compound & symmetry & case & method & work function Φ [eV] \\
\hline
ordered Hf₀.₅Ti₀.₅Si₂(110) slab & F222, No. 22 & 4.3 Å thin film & GGA-PBEsol & 3.76 \\
PtRuGeSi(100) slab & P2₁, No. 4 & 9.6 Å thin film & LAK & 4.48 \\
YOI & - & O-site Cl (ClO) in a sheet, 1 in every 8 substituted & GGA-PBEsol & 2.86 \\
TaNbAsP & Imm2 & (010) surface, 8.5 Å film & PW91 & 4.65 \\